Computed values

## Ba2CuCrF8 (Fmmm), +0.75% biaxial strain parallel to (100)
PBE results
a: 8.700 Å
b: 8.594 Å
c lattice constant: 11.27 Å
ρ: 4.274 g/cc
mean NN distance: 2.077 Å
smallest first-neighbour distance of fluorine: 1.937 Å

## MnSnS3 (R3m)
rev-vdW-DF2 results
a: 3.540 Å
c lattice constant: 27.73 Å
ρ: 4.465 g/cc
mean NN distance: 2.451 Å